First-principles data

[HSE06 on r2SCAN geometries] Zn2SnO4 (P4122), with 6.25% of Zn replaced by Ta (1.5 × 10^21 cm^-3), neutral dopant in a periodic supercell, site coordinated by 6 O, undoped r2SCAN lattice parameters, site symmetry 1, without SOC (remark: not checked against measurements): energy shift of the top of the valence band on doping, with the cores of the host atoms lined up = -0.090 eV, unfolded spectral weight of the valence band maximum = 82 %, Ta contribution to the valence band maximum = 0.3 %, VB edge exchange splitting (minority spin minus majority spin) = 0.009 eV
[LAK on r2SCAN geometries] SiGe (F-43m) with Zn replacing 1.56% of the Si atoms (3.7×10²⁰ cm⁻³), ordered alloy phase, periodic dopants in the neutral charge state, undoped r2SCAN lattice vectors, spin-orbit effects omitted (remark: not checked against measurements): energy shift of the top of the valence band on doping, with the cores of the host atoms lined up = 0.218 eV, unfolded spectral weight of the valence band maximum = 71 %, Zn contribution to the valence band maximum = 7.0 %, ΔEC on doping (host-core aligned) = 0.042 eV, Bloch spectral weight of the CB edge = 99 %, Zn-projected weight of the conduction-band edge = 0.3 %
[TASK on r2SCAN geometries] AlAs (F-43m) at 6.25% Ge occupancy of the Al site (1.4×10²¹ Ge atoms per cm³), periodic dopants in the neutral charge state, lattice vectors of the r2SCAN-relaxed undoped host, spin-orbit effects omitted (remark: not checked against measurements): energy shift of the top of the valence band on doping, with the cores of the host atoms lined up = -0.028 eV, unfolded spectral weight of the valence band maximum = 99 %, Ge contribution to the valence band maximum = 1.3 %, VB edge exchange splitting (minority spin minus majority spin) = 0.036 eV, ΔEC on doping (host-core aligned) = -0.049 eV, Bloch spectral weight of the CB edge = 98 %
[TASK on r2SCAN geometries] Zn2SnO4 (P4122), with 3.12% of O replaced by H (1.5 × 10^21 cm^-3), periodic array of neutral dopants, site beside 3 Zn and 1 Sn, at the undoped r2SCAN lattice, site symmetry 1, no SOC (remark: not checked against measurements): energy shift of the top of the valence band on doping, with the cores of the host atoms lined up = -0.047 eV, unfolded spectral weight of the valence band maximum = 89 %, H contribution to the valence band maximum = 0.0 %, ΔEC on doping (host-core aligned) = 0.165 eV, Bloch spectral weight of the CB edge = 94 %, H-projected weight of the conduction-band edge = 2.4 %
[HSE06 on r2SCAN geometries] germanium-doped c-BN (F-43m) (Ge on 6.25% of B sites, 5.3×10²¹ Ge atoms per cm³), periodic dopants in the neutral charge state, lattice vectors of the r2SCAN-relaxed undoped host, spin-orbit effects omitted (remark: not checked against measurements): energy shift of the top of the valence band on doping, with the cores of the host atoms lined up = -0.152 eV, unfolded spectral weight of the valence band maximum = 96 %, Ge contribution to the valence band maximum = 1.9 %, ΔEC on doping (host-core aligned) = -0.584 eV, Bloch spectral weight of the CB edge = 97 %, Ge-projected weight of the conduction-band edge = 16 %
[DFT (r2SCAN)] β-Ga2O3 (C2/m) with As on 4.17% of the Ga sites (1.6×10²¹ cm⁻³), periodic array of neutral dopants, site beside 6 O, at the undoped r2SCAN lattice, site symmetry m, no spin-orbit coupling (remark: not checked against measurements; another form is close in energy, and other methods may prefer it): energy shift of the top of the valence band on doping, with the cores of the host atoms lined up = -0.037 eV, unfolded spectral weight of the valence band maximum = 94 %, As contribution to the valence band maximum = 0.0 %
[TASK on r2SCAN geometries] anatase TiO2 (I41/amd) with Ta on 1.56% of the Ti sites (4.6×10²⁰ cm⁻³), periodic array of neutral dopants, at the undoped r2SCAN lattice, no spin-orbit coupling (remark: not checked against measurements): energy shift of the top of the valence band on doping, with the cores of the host atoms lined up = -0.027 eV, unfolded spectral weight of the valence band maximum = 100 %, Ta contribution to the valence band maximum = 0.0 %, ΔEC on doping (host-core aligned) = 0.016 eV, Bloch spectral weight of the CB edge = 100 %, Ta-projected weight of the conduction-band edge = 0.6 %
[LAK on r2SCAN geometries] hexagonal ZnO (P63mc) with P substituting for 6.25% of the Zn atoms (2.6×10²¹ cm⁻³), neutral dopants repeated periodically, r2SCAN lattice constants of the undoped host, site symmetry m (Cs), SOC neglected (remark: not checked against measurements): energy shift of the top of the valence band on doping, with the cores of the host atoms lined up = -0.033 eV, unfolded spectral weight of the valence band maximum = 63 %, P contribution to the valence band maximum = 0.5 %, ΔEC on doping (host-core aligned) = 0.524 eV, Bloch spectral weight of the CB edge = 71 %, P-projected weight of the conduction-band edge = 10 %
[HSE06 on r2SCAN+rVV10 geometries] oxygen-doped 2H-WSe2 (P63/mmc) at a doping concentration of 2.0×10²¹ cm⁻³ (6.25% of Se sites), layered bulk crystal, periodic neutral dopants, pristine r2SCAN+rVV10 cell, no SOC (remark: not checked against measurements): energy shift of the top of the valence band on doping, with the cores of the host atoms lined up = 0.165 eV, unfolded spectral weight of the valence band maximum = 86 %, O contribution to the valence band maximum = 6.8 %, ΔEC on doping (host-core aligned) = 0.148 eV, Bloch spectral weight of the CB edge = 85 %, O-projected weight of the conduction-band edge = 1.1 %
[TASK on r2SCAN geometries] BP (F-43m) with Ge replacing 1.56% of the B atoms (6.7×10²⁰ cm⁻³), periodic dopants in the neutral charge state, lattice vectors of the r2SCAN-relaxed undoped host, spin-orbit effects omitted (remark: not checked against measurements): energy shift of the top of the valence band on doping, with the cores of the host atoms lined up = -0.017 eV, unfolded spectral weight of the valence band maximum = 99 %, Ge contribution to the valence band maximum = 0.9 %, ΔEC on doping (host-core aligned) = -0.075 eV, Bloch spectral weight of the CB edge = 97 %, Ge-projected weight of the conduction-band edge = 2.7 %
[TASK on r2SCAN geometries] CdTe (F-43m) with Na on 1.56% of the Cd sites (2.3×10²⁰ cm⁻³), periodic array of neutral dopants, at the undoped r2SCAN+rVV10 lattice, no spin-orbit coupling (remark: not checked against measurements): energy shift of the top of the valence band on doping, with the cores of the host atoms lined up = 0.030 eV, unfolded spectral weight of the valence band maximum = 96 %, Na contribution to the valence band maximum = 0.0 %, ΔEC on doping (host-core aligned) = 0.047 eV, Bloch spectral weight of the CB edge = 97 %, Na-projected weight of the conduction-band edge = 0.0 %
[HSE06 on r2SCAN geometries] InAlP2 (space group P-4m2) in which Mg replaces 6.25% of the In atoms (6.8×10²⁰ cm⁻³), ordered alloy phase, periodic dopants in the neutral charge state, undoped r2SCAN lattice vectors, spin-orbit effects omitted (remark: not checked against measurements): energy shift of the top of the valence band on doping, with the cores of the host atoms lined up = 0.074 eV, unfolded spectral weight of the valence band maximum = 98 %, Mg contribution to the valence band maximum = 0.4 %, ΔEC on doping (host-core aligned) = 0.058 eV, Bloch spectral weight of the CB edge = 99 %, Mg-projected weight of the conduction-band edge = 0.5 %
[LAK on r2SCAN geometries] InGaZnO4 (R3m) with Lu on 6.25% of the In sites (7.7×10²⁰ cm⁻³), crystal with Ga and Zn in separate layers, periodic array of neutral dopants, at the undoped r2SCAN lattice, no spin-orbit coupling (remark: not checked against measurements): energy shift of the top of the valence band on doping, with the cores of the host atoms lined up = -0.005 eV, unfolded spectral weight of the valence band maximum = 99 %, Lu contribution to the valence band maximum = 0.0 %, ΔEC on doping (host-core aligned) = 0.065 eV, Bloch spectral weight of the CB edge = 99 %, Lu-projected weight of the conduction-band edge = 0.7 %
[LAK on r2SCAN geometries] AlAs (F-43m) with Si replacing 3.12% of the As atoms (6.8×10²⁰ cm⁻³), periodic dopants in the neutral charge state, lattice vectors of the r2SCAN-relaxed undoped host, spin-orbit effects omitted (remark: not checked against measurements): energy shift of the top of the valence band on doping, with the cores of the host atoms lined up = 0.165 eV, unfolded spectral weight of the valence band maximum = 85 %, Si contribution to the valence band maximum = 9.8 %, ΔEC on doping (host-core aligned) = 0.039 eV, Bloch spectral weight of the CB edge = 99 %, Si-projected weight of the conduction-band edge = 0.9 %
[TASK on r2SCAN geometries] GaP (F-43m) at 6.25% O occupancy of the P site (1.5×10²¹ O atoms per cm³), periodic dopants in the neutral charge state, lattice vectors of the r2SCAN-relaxed undoped host, spin-orbit effects omitted (remark: not checked against measurements): energy shift of the top of the valence band on doping, with the cores of the host atoms lined up = -0.160 eV, unfolded spectral weight of the valence band maximum = 88 %, O contribution to the valence band maximum = 1.9 %, VB edge exchange splitting (minority spin minus majority spin) = 0.022 eV, ΔEC on doping (host-core aligned) = 0.089 eV, Bloch spectral weight of the CB edge = 84 %
[TASK on r2SCAN+rVV10 geometries] MoS2 (2H polytype, P63/mmc) containing 7.7×10²⁰ Te atoms per cm³ on 2.08% of its S lattice sites, layered bulk crystal, periodic neutral dopants, pristine r2SCAN+rVV10 cell, no SOC (remark: not checked against measurements): energy shift of the top of the valence band on doping, with the cores of the host atoms lined up = 0.011 eV, unfolded spectral weight of the valence band maximum = 99 %, Te contribution to the valence band maximum = 0.6 %, ΔEC on doping (host-core aligned) = -0.031 eV, Bloch spectral weight of the CB edge = 93 %, Te-projected weight of the conduction-band edge = 2.1 %
[DFT (r2SCAN)] GaAs (F-43m) with Tl replacing 1.56% of the Ga atoms (3.4×10²⁰ cm⁻³), periodic dopants in the neutral charge state, lattice vectors of the r2SCAN-relaxed undoped host, spin-orbit effects omitted (remark: not checked against measurements): energy shift of the top of the valence band on doping, with the cores of the host atoms lined up = 0.018 eV, unfolded spectral weight of the valence band maximum = 98 %, Tl contribution to the valence band maximum = 0.9 %, ΔEC on doping (host-core aligned) = -0.004 eV, Bloch spectral weight of the CB edge = 100 %, Tl-projected weight of the conduction-band edge = 0.9 %
[DFT (r2SCAN)] Zn2SnO4 (P4122) with W on 6.25% of the Zn sites (1.5×10²¹ cm⁻³), periodic array of neutral dopants, site beside 6 O, at the undoped r2SCAN lattice, site symmetry 2, no spin-orbit coupling (remark: not checked against measurements): energy shift of the top of the valence band on doping, with the cores of the host atoms lined up = -0.092 eV, unfolded spectral weight of the valence band maximum = 85 %, W contribution to the valence band maximum = 0.3 %, VB edge exchange splitting (minority spin minus majority spin) = 0.019 eV, ΔEC on doping (host-core aligned) = -0.058 eV, Bloch spectral weight of the CB edge = 93 %
[HSE06 on r2SCAN geometries] GaP (F-43m) with Si replacing 3.12% of the P atoms (7.7×10²⁰ cm⁻³), periodic dopants in the neutral charge state, lattice vectors of the r2SCAN-relaxed undoped host, spin-orbit effects omitted (remark: not checked against measurements): energy shift of the top of the valence band on doping, with the cores of the host atoms lined up = 0.191 eV, unfolded spectral weight of the valence band maximum = 90 %, Si contribution to the valence band maximum = 5.8 %, ΔEC on doping (host-core aligned) = 0.038 eV, Bloch spectral weight of the CB edge = 99 %, Si-projected weight of the conduction-band edge = 0.6 %
[LAK on r2SCAN geometries] Ge (Fd-3m) with S on 3.12% of the Ge sites (1.4×10²¹ cm⁻³), periodic array of neutral dopants, at the undoped r2SCAN lattice, no spin-orbit coupling, conduction band edge taken at L (remark: not checked against measurements; its carriers are neither clearly free nor bound): energy shift of the top of the valence band on doping, with the cores of the host atoms lined up = -0.207 eV, unfolded spectral weight of the valence band maximum = 91 %, S contribution to the valence band maximum = 3.0 %
[TASK on r2SCAN geometries] ZnTe (F-43m) with In replacing 1.56% of the Zn atoms (2.8×10²⁰ cm⁻³), without spin-orbit coupling, r2SCAN+rVV10 cell size and shape kept as before doping, periodically spaced neutral dopants (remark: not checked against measurements): energy shift of the top of the valence band on doping, with the cores of the host atoms lined up = 0.000 eV, unfolded spectral weight of the valence band maximum = 99 %, In contribution to the valence band maximum = 0.2 %, VB edge exchange splitting (minority spin minus majority spin) = 0.007 eV
[HSE06 on r2SCAN geometries] silicon-doped Ga2O3 in the α (R-3c) phase (Si on 3.12% of Ga sites, 1.3×10²¹ Si atoms per cm³), periodic dopants in the neutral charge state, lattice vectors of the r2SCAN-relaxed undoped host, spin-orbit effects omitted (remark: not checked against measurements): energy shift of the top of the valence band on doping, with the cores of the host atoms lined up = -0.014 eV, unfolded spectral weight of the valence band maximum = 95 %, Si contribution to the valence band maximum = 0.0 %, ΔEC on doping (host-core aligned) = -0.197 eV, Bloch spectral weight of the CB edge = 99 %, Si-projected weight of the conduction-band edge = 1.1 %
[TASK on r2SCAN geometries] InGaZnO4 (R3m) with [W_In] = 4.9×10²⁰ cm⁻³ (4% of all In sites), Ga and Zn each in their own layers, supercell of neutral dopants, lattice constants from undoped r2SCAN, 3m dopant site, SOC not included (remark: not checked against measurements; dopant states pin the Fermi level, so the carrier count is an estimate): energy shift of the top of the valence band on doping, with the cores of the host atoms lined up = -0.007 eV, unfolded spectral weight of the valence band maximum = 99 %, W contribution to the valence band maximum = 0.0 %, VB edge exchange splitting (minority spin minus majority spin) = 0.001 eV, ΔEC on doping (host-core aligned) = -0.017 eV, Bloch spectral weight of the CB edge = 72 %
[TASK on r2SCAN geometries] BAs (F-43m) with Cd on 6.25% of the B sites (2.3×10²¹ cm⁻³), periodic array of neutral dopants, at the undoped r2SCAN lattice, no spin-orbit coupling (remark: not checked against measurements): energy shift of the top of the valence band on doping, with the cores of the host atoms lined up = 0.572 eV, unfolded spectral weight of the valence band maximum = 70 %, Cd contribution to the valence band maximum = 9.9 %, ΔEC on doping (host-core aligned) = 0.176 eV, Bloch spectral weight of the CB edge = 90 %, Cd-projected weight of the conduction-band edge = 4.3 %